DFT results

HSE gives the Ge–Si complex (GeAl–SiAl) in corundum (aluminum(III) oxide) (charge -1, spin 1/2, about C3 symmetry, nucleus: Ge with 3 O at 2.04 Å, part of the defect and with the most spin) (remark: this charge is never the stable one) a quadrupole coupling eQVzz/h of ⁷³Ge of 155 MHz, a field-gradient asymmetry η of 0.00, a net spin on the atom (in its Voronoi cell) of 0.558 electrons, a net s spin on the atom (in its PAW sphere) of 0.004 electrons, a net p spin on the atom (in its PAW sphere) of 0.398 electrons and a net d spin on the atom (in its PAW sphere) of 0.004 electrons. DD-PBE0 on HSE06 geometries gives the Al–Al complex (AlGe–AlGe) in α-quartz germanium(IV) oxide (charge -1, spin 1/2, about C1 symmetry, nucleus: Ge with 4 O at 1.71 to 1.76 Å, 3.97 Å from the atom with the most spin) a quadrupole coupling eQVzz/h of ⁷³Ge of 26.5 MHz and a net spin on the atom (in its Voronoi cell) of 0.000 electrons.